{"compound": "orthorhombic LaGaO3", "system": "Co incorporated on the Ga sublattice (Co_Ga), 1 in 8", "measured": "undoped LaGaO3 (orthorhombic perovskite, Pnma): band gap 4.4 eV", "method": "DD-r2SCANH", "remark": "doubtful: the run may have ended in a false, metastable or unconverged electronic or spin state", "theoretical widest gap near the Fermi level [eV]": 3.851, "theoretical gap between filled and empty levels [eV]": 3.851, "net spin moment of the cell [μB]": 4, "largest spin moment on one atom [μB]": 3.210}
{"compound": "PbTiO3", "space_group": "C2/c", "system": "Ge substituting for Pb (site 2 of 2), 1 in 8", "method": "HSE06 hybrid DFT", "theoretical widest gap near the Fermi level [eV]": 3.518, "theoretical gap between filled and empty levels [eV]": 3.518}
{"compound": "HfPtSe2Te2", "system": "2D slab", "method": "HSE06 hybrid DFT", "theoretical widest gap near the Fermi level [eV]": 0.759, "theoretical gap between filled and empty levels [eV]": 0.759}
{"compound": "stibnite (Sb2S3)", "measured": "band gap 1.7 eV (orthorhombic, 300 K)", "method": "r2SCAN+rVV10", "theoretical widest gap near the Fermi level [eV]": 1.473, "theoretical gap between filled and empty levels [eV]": 1.473}
{"compound": "MgMnBi2S4Br2", "space_group": "C2/m", "system": "P incorporated on the S sublattice (P_S) (4-fold site), 1 in 12", "method": "SCAN0", "remark": "not the ground state; doubtful", "theoretical widest gap near the Fermi level [eV]": 1.470}
{"compound": "Mg6TiO8", "space_group": "Fm-3m", "method": "rSCAN", "theoretical widest gap near the Fermi level [eV]": 4.150, "theoretical gap between filled and empty levels [eV]": 4.150}
{"compound": "MgPb7Se8", "space_group": "P-1", "system": "Sn incorporated on the Pb sublattice (Sn_Pb) (site 3 of 4), 1 in 14", "method": "RS-DDH+SOC", "theoretical widest gap near the Fermi level [eV]": 0.252, "theoretical gap between filled and empty levels [eV]": 0.252}
{"compound": "K2Li3I5", "space_group": "C2/m", "system": "neutral Li vacancy (6-fold site), 30-atom cell", "method": "RS-DDH", "theoretical widest gap near the Fermi level [eV]": 4.929, "largest spin moment on one atom [μB]": 0.103}
{"compound": "MgHg2Te3", "space_group": "P3m1", "system": "neutral vacant Te site (Va_Te) (site 1 of 6), 48-atom cell", "method": "r2SCAN meta-GGA", "theoretical widest gap near the Fermi level [eV]": 0.487, "theoretical gap between filled and empty levels [eV]": 0.487}
{"compound": "Na3LaCl6", "space_group": "R-3", "method": "r2SCAN50", "theoretical widest gap near the Fermi level [eV]": 9.703, "theoretical gap between filled and empty levels [eV]": 9.703}
{"compound": "SrGa4O7", "space_group": "C2/c", "system": "As substituting for O (site 4 of 4), 1 in 14", "method": "HSE06 hybrid DFT", "theoretical widest gap near the Fermi level [eV]": 1.486, "theoretical gap between filled and empty levels [eV]": 1.486, "net spin moment of the cell [μB]": 1, "largest spin moment on one atom [μB]": 0.364}
{"compound": "Li2Cu2TeO6", "space_group": "C2/m", "method": "GGA-PBEsol", "theoretical widest gap near the Fermi level [eV]": 0.724, "theoretical gap between filled and empty levels [eV]": 0.724}